{"compound": "Pt2NbS3Se3", "space_group": "P3m1", "method": "optB86b-vdW", "ΔEf [eV per atom]": -0.58}